Formula; System; Functional; Remark; Net spin on the atom (in its Voronoi cell) [electrons]
c-elemental silicon; point defect Zn_i, charge +1, spin 1/2, about Td symmetry, nucleus: Si with 4 Si at 2.35 to 2.36 Å, 4.72 Å from the atom with the most spin, mean of 4 alike; r²SCAN on HSE06 geometries; probably depends on the cell's size; 0.002